{"compound": "thermal ALD of Ni on Ni(111) from NiCp(NO), then O3, then H2", "system": "doses: 10 Pa for 2 s then 100 Pa for 10 s then 100 Pa for 10 s, with 5 s purges", "method": "a mean-field microkinetic model on RPBE//rev-vdW-DF2 (worse than guessing on published processes)", "remark": "this model missed its lab check; the model has no sink for the precursor's carbon, so any that stays limits growth; no growth of Ni; that may be false, as this functional puts deposition too far uphill", "net Ni atom uptake per ALD cycle at 100 °C [atoms/nm²]": 0.00, "net Ni atom uptake per ALD cycle at 200 °C [atoms/nm²]": 0.14}
{"compound": "(η⁵-C₅H₅)Ni(NO) → Si3H8 thermal ALD cycle for Ni2Si on Ni-terminated δ-Ni2Si(100) (axes b < a < c)", "system": "doses: 10 Pa for 2 s then 100 Pa for 10 s, with 5 s purges", "method": "a mean-field microkinetic model on optB88-vdW//rev-vdW-DF2 (worse than guessing on published processes)", "remark": "this model missed its lab check; the precursor already loosens a ligand as it lands; the model has no sink for the precursor's carbon, so any that stays limits growth; saturation is unsure, as dense layers rebuild the surface; no growth of Ni2Si, with solid C favoured; that may be false, as this functional puts deposition too far uphill", "net Ni atom uptake per ALD cycle at 400 °C [atoms/nm²]": 0.00, "net Si atom uptake per ALD cycle at 400 °C [atoms/nm²]": 0.00}